1. MoCu(110) (P4/mmm), slab thickness = 7.2 Å: DFT (r2SCAN) ⟨d<sub>NN</sub>⟩ 2.488 Å, distance between the top and bottom atomic planes of the slab 5.349 Å, separation of the closest pair of atoms 2.454 Å
2. thallous chloride(001) (Fm-3m), slab thickness = 19.0 Å: hybrid DFT (HSE06) ⟨d<sub>NN</sub>⟩ 3.040 Å, distance between the top and bottom atomic planes of the slab 16.33 Å, separation of the closest pair of atoms 3.014 Å